| compound | symmetry | system | method | remark | theoretical bandgap [eV] |
|---|---|---|---|---|---|
| tetragonal Ta$_3$MoO$_8$ | I4/mmm, #139 | - | HISS | doubtful | 1.13 |
| triclinic C$_{12}$H$_{12}$N$_2$S$_2$ | P$\bar{1}$, #2 | external pressure of 3 GPa | B3PW91 | - | 3.56 |
| rhombohedral Sn$_5$SiN$_8$ | R$\bar{3}$m, #166 | - | DFT-HSE06 | - | 1.61 |
| tetragonal Cs$_2$MoBr$_5$I | I4mm, #107 | -2.25% (001) biaxial strain, out-of-plane dimension fixed | DFT-HSE06 | doubtful: the run may have ended in a false, metastable or unconverged electronic or spin state | 0.00 |
| monoclinic Sn$_6$S$_5$ | C2/m, #12 | ε_[001] = -1.6%, uniaxial | DFT-PBEsol | - | 0.00 |
| Ag2B2SSe3 | C2 | C2 order with 33% unlike pairs | DFT-PBEsol | - | 1.57 |
| trigonal BaHgCu$_2$P$_2$ | P$\bar{3}$m1, #164 | - | HSE03 | - | 0.00 |
| tetragonal Ti$_2$TaAl | P4/mmm, #123 | - | DFT-HSE06 | - | 0.00 |
| Ba2Zn2Ge | C2/c | on the lattice of Ba2Zn2Sn | DFT-HSE06 | - | 0.00 |
| rhombohedral TlGaSeTe | R3m, #160 | - | TASK | - | 0.17 |
| orthorhombic BaTl$_2$O$_4$ | Cmcm, #63 | - | DFT-HSE06 | - | 0.86 |
| monoclinic yttrium copper tin sulfide (YCuSnS3) | P2_1/m, no. 11 | - | DFT-PBEsol | - | 1.19 |